{"compound": "ordered Ga₀.₂₅Al₀.₇₅As₀.₇₅Sb₀.₂₅", "space_group": "#156", "system": "(112̄0) slab, t_film = 4.1 Å", "method": "DFT-LDA", "remark": "doubtful: it includes the strain energy of another functional's geometry", "surface energy [J/m2]": 0.66}